hybrid DFT (HSE06) predicts that Pb2HfTiO6 (P4/mmm) (at 9 GPa) has a computed bandgap energy of 2.80 eV. PET-OMat-S (machine-learned potential) gives zincospiroffite (Zn2Te3O8) (+3% biaxial strain in the (001) plane, other dimensions held) a strain energy E_s of 8.291 meV per atom and a mean in-plane stress (negative in compression) of 2.611 GPa. MACE-MPA-0 (machine-learned potential) gives Ta3HfO8 (Immm) (at 3 GPa) a mean atomic volume of 12.0 Å³/atom. DFT (PBEsol) predicts that a sheet of WPt2S6 has a computed bandgap energy of 0.00 eV.